DFT results

Q: What does PBEsol give for intermetallic ScMo5 [#65]?
A: The V/N is 15.8 Å³/atom.

Task: estimate the r²SCAN result for CrGe [P213] (+1% biaxial strain in the (001) plane).
Answer: V/N 14.1 Å³/atom

Q: What does PET-OMAD-S (machine-learned potential) give for B2PAs [#122] (+0.8% biaxial strain in the (100) plane)?
A: The V/N is 12.7 Å³/atom.

Task: estimate the r2SCAN-L result for ordered GaP0.25As0.5Sb0.25 [#115].
Answer: V/N 23.7 Å³/atom